Calculated properties

| Compound | Symmetry | Case | Theory | Result |
|---|---|---|---|---|
| Ba6Ge2O | P21/c | interstitial H | r2SCAN, against HSE06's band edges | E_f(H_i⁺, EF = E_VBM) -0.58 eV |
| spinel Lu2MgS4 | - | point defect H_i | the study of a defect (r2SCAN+rVV10, against HSE06's band edges) | E_f(H_i⁺, EF = E_VBM) 0.00 eV; formation energy of the defect with the Fermi level at mid-gap, under growth conditions that favour it 1.43 eV |
| C7 Y4 | #14 | point defect H_i | r2SCAN, against HSE06's band edges | E_f(H_i⁺, EF = E_VBM) -0.24 eV |
| Bi2 La1 Li2 Na1 | #164 | point defect H_i | r2SCAN+rVV10, against HSE06's band edges | E_f(H_i⁺, EF = E_VBM) 1.61 eV |